Simulation summary

Ca3W2N6 in I4/mmm, tetragonal, -1.2% biaxial strain in the (001) plane by GGA-PBEsol → DOS within ~0.4 eV of EF 0.099 states/eV per atom, total energy per atom referenced to zero strain 4.293 meV/atom, mean in-plane stress (negative in compression) -4.306 GPa
Ta4Mo3Pt in Pmmm, orthorhombic by GGA-PBEsol → E_form -0.30 eV/atom
CsYTlInI6 in R3, rhombohedral by GW (G0W0@HSE06) → theoretical band gap Eg 4.44 eV
MgAs2 in Pna2_1, orthorhombic by GGA-PBEsol (remark: without LO-TO splitting) → top zone-centre optical mode 308 1/cm
ordered MnSb0.2As0.8 in Immm, orthorhombic by SCAN (remark: doubtful: it includes the strain energy of another functional's geometry) → E_form -0.31 eV/atom
BaCa4Cd in P4/mmm, tetragonal, -3% biaxial strain in the (001) plane by GGA-PBEsol → min. optical phonon freq. at Γ (imag. as negative) 33.23 1/cm
lead(II) bromide in P3m1, trigonal by rVV10 (remark: without LO-TO splitting) → top zone-centre optical mode 141 1/cm
cesium silver bismuth chloride double perovskite in Fm-3m, cubic by SevenNet-0+D3(BJ) (machine-learned potential) → min. optical phonon freq. at Γ (imag. as negative) -25.79 1/cm
ordered In0.5Ga2.5BN4 in R3m, rhombohedral by LDA → electron band mass 0.27 m₀
Ti3MnFe2 in P4/mmm, tetragonal, at 8 GPa by WC → magnetic moment per atom 0.06 μB per atom
BaCaOS in P6_3mc, hexagonal by PBEsol+U (remark: doubtful) → hole eff. mass (directional harmonic avg.) 2.473 m₀
ordered Mg0.25Zn0.75SiAs2 in P1, triclinic by GGA-PBEsol → average volume per atom 21.8 Å3/atom
PtNiSe4 in P2/m, monoclinic, on the lattice of PtNiS4 by M06-SX → theoretical band gap Eg 0.00 eV
WPdNi in Cmcm, orthorhombic by PET-OMat-S (machine-learned potential) → arithmetic mean of the Voigt and Reuss shear moduli 83.41 GPa, aggregate Young's modulus Y (VRH) 223.9 GPa, Poisson's ratio from the Hill-averaged bulk and shear moduli 0.342, polycrystalline longitudinal sound velocity 4.986 km/s, vt (polycrystal) 2.441 km/s, θD from elastic constants 340.3 K
ordered Cd0.5Zn0.5GeBi2 in I-4, tetragonal by GGA-PBEsol (remark: without LO-TO splitting) → top zone-centre optical mode 185 1/cm
Ga2BN2P in Imm2, orthorhombic by r²SCAN → longest P bond length in the first coordination shell 1.988 Å
Pd3Ga2 in I4/mmm, tetragonal by r²SCAN → min. optical phonon freq. at Γ (imag. as negative) 67.38 1/cm
LaYP2 in P4/mmm by PET-MAD-S 1.6 (machine-learned potential) → arithmetic mean of the Voigt and Reuss shear moduli 53.95 GPa, aggregate Young's modulus Y (VRH) 131.4 GPa, C11 144.1 GPa, C12 67.00 GPa, C13 21.67 GPa, C33 190.7 GPa
aluminium sulfide in Cm, monoclinic by LDA → theoretical band gap Eg 1.77 eV [experiment: Al2S3 (wurtzite): band gap 4.1 eV (298 K)]
CoC2N2S2 in C2/m by HSE (remark: doubtful: it includes the strain energy of another functional's geometry) → E_form 0.03 eV/atom [experiment: formation enthalpy 101 kJ/mol (298 K)]
Ti2NiAl3 in R-3m, rhombohedral by HISS (remark: doubtful: a missing or small moment may come from starting with too little spin, or none; without LO-TO splitting) → top zone-centre optical mode 546 1/cm
Fe4AsP3Te4 in P1, triclinic by MACE-MPA-0 (machine-learned potential) → bulk elastic modulus 67 GPa
Hg4SSe3 in Pm by Stillinger-Weber (force field) → θD from elastic constants 174.1 K
Hf2PtTe6 in P-3m1, trigonal by r2SCAN+D3(BJ) → ρ_calc 8.342 g/cm3, average nearest-neighbor distance ⟨dNN⟩ 2.816 Å, lattice constant a 3.983 Å, lattice constant c 19.09 Å, avg. NN distance at the Te site (3 neighbors) 2.816 Å
Ag2B2SeS3 in P1 by r²SCAN → hole eff. mass (directional harmonic avg.) 0.739 m₀, ω_max(Γ) of the simulation cell 786.0 1/cm, energy relative to the composition-weighted average of AgBS2 and AgBSe2 in their C2/c forms 2.580 meV/atom
CdI2-type platinum dioxide by HSE06+D3 → average volume per atom 11.7 Å3/atom
PtTeO3 in P21/m by r2SCAN+rVV10 → hole eff. mass (directional harmonic avg.) 1.721 m₀, ω_max(Γ) of the simulation cell 726.1 1/cm
ZrNiSi in C2/m by GGA-PBEsol (remark: without LO-TO splitting) → top zone-centre optical mode 391 1/cm
AuCrS2 in R-3m, rhombohedral, +1% biaxial strain in the (10-10) plane by PET-OMat-S (machine-learned potential) → ω_max(Γ) of the simulation cell 398.6 1/cm, total energy per atom referenced to zero strain 2.393 meV/atom, mean in-plane stress (negative in compression) 1.986 GPa
L21 ZrRu2Sn, -1% biaxial strain in the (001) plane by HISS (remark: doubtful) → theoretical direct band gap 0.819 eV
calcium zirconate in R-3c, rhombohedral by r²SCAN → electron band mass 0.73 m₀
Sr2CoAuP in P4/mmm, tetragonal by r²SCAN → DOS within ~0.2 eV of EF 0.468 states/eV per atom